Simulation summary

Within MS0, orthorhombic Mg4Zn4S3O2SeTe2 [Pmm2, #25] (remark: doubtful: it includes the strain energy of another functional's geometry) is found to have a mixing enthalpy with respect to Pmm2 Zn8S3O2SeTe2 and Pmm2 Mg8S3O2SeTe2 of 7.699 meV atom⁻¹.